Task: estimate the r2SCAN ΔSCF on r2SCAN+rVV10 geometries result for an O atom (bonded to Ru, and to Hf of the surface) of intact adsorbed RuO4 on HfO2(001) (monoclinic, aminated, 3.8 bridging NH2 + 3.8 bridging OH per nm²) (surface concentration Γ = 0.95 nm⁻²) (remark: its lab check passed, but had no case like this; the surface is metastable, as it has a lower form; less sure, as electrons probably drifted into a level that the hole pulls down).
Answer: E_B(O 1s) (adsorbate-free surface E_vac = 0, calibrated to one experimental line) 536.72 eV, E_B(O 1s) − E_B(substrate O 1s) 2.01 eV and ΔBE_final(O 1s) vs. substrate peak -1.04 eV

Q: What does PBEsol ΔSCF on r2SCAN+rVV10 geometries give for a surface O atom (bonded to Si, and to Si of the adsorbate; accepting an H bond from O; 0.2 Å above the adsorbate-free surface's top heavy atom) beside the adsorbed product of the step O-H* + Si2Cl6 → O-Si(SiCl3)Cl2* + HCl (SiCl3 = trichlorosilyl) on α-quartz SiO2(0001) surface at a geminal hydroxyl coverage of 9.7 nm⁻² (surface concentration Γ = 0.70 nm⁻²) (remark: its lab check passed, but had no case like this; the product may have lower forms)?
A: The E_B(O 1s) (adsorbate-free surface E_vac = 0, calibrated to one experimental line) is 538.25 eV and the E_B(O 1s) − E_B(substrate O 1s) is 0.27 eV.